Simulation summary

[1-210] symmetric tilt grain boundary with (10-11) boundary plane in hcp Ru, uniaxial strain normal to the GB at 0 K (transverse lattice clamped), 28-site supercell, 2.7 Å minimum lateral extent, 14 Å between boundaries, 450 eV cutoff, strain measured from the clean bicrystal / DFT (r2SCAN) / distance between the Ru-Ru neighbours that the load stretches most (at 0% strain) 2.89 Å / radius of the largest void, to the nearest nucleus (at 0% strain) 1.9 Å